DFT (r2SCAN) run on wurtzite polymorph of Al₀.₆₇Sc₀.₃₃N with P substituting for 4.17 of every 100 anions, cell and ions relaxed to zero stress, single Al₃₂Sc₁₆P₂N₄₆ SQS cell finished: longitudinal sound speed along c at open circuit = 9.01 km/s